Calculated properties

| Crystal | Symmetry | Method | Result |
|---|---|---|---|
| CuP3O8 | C2/m, monoclinic | r2SCAN shifted to the HSE06 gap | long-wavelength refractive index 1.63; electronic part of the relative permittivity (ε_el) 2.66; real part of the complex refractive index at 589 nm 1.65; long-wavelength birefringence 0.032; optical birefringence at 589 nm 0.034; Abbe number 59 |
| Al5Ni2Ti4 | P2/m, monoclinic | r2SCAN meta-GGA | average QTAIM charge of Ti 1.17 e; average QTAIM charge of Ni -1.80 e; average QTAIM charge of Al -0.22 e |
| LuLiCl4 | P2/c, monoclinic | r2SCAN+rVV10 | electron effective mass for density of states calculations 2.6 m₀; effective density of states at the conduction band edge at 300 K 1e+20 cm^-3; energy separation to the next conduction band 0.00 eV; m_h* 3.4 m₀; hole density-of-states effective mass 4.6 m₀; hole effective density of states (Nv) at 300 K 2.5e+20 cm^-3 |
| AlGa2Au3 | Pmmn, orthorhombic | r2SCAN meta-GGA | ΔH_f -0.2 eV atom⁻¹ |
| MnFe2Sb2(PO4)6 | R-3 | r2SCAN+U | bulk elastic modulus 73 GPa |
| AlCu4 | P21/m, monoclinic | r2SCAN meta-GGA | N_3d(E_F) of Cu in states/(eV·Cu atom) 0.090; N_3p(E_F) of Al in states/(eV·Al atom) 0.42 |
| ordered SrMg0.5Zn3.5 | P-4m2, tetragonal | r2SCAN meta-GGA | bulk elastic modulus 51 GPa |
| RuY3 | Cmcm, orthorhombic | r2SCAN meta-GGA | shear modulus G 24.3 GPa; elastic modulus (E) 63.4 GPa; Poisson's ratio (μ) 0.30; ρ_calc 5.67 g/cc; bulk modulus B 52.4 GPa; universal elastic anisotropy (A_U) 0.45 |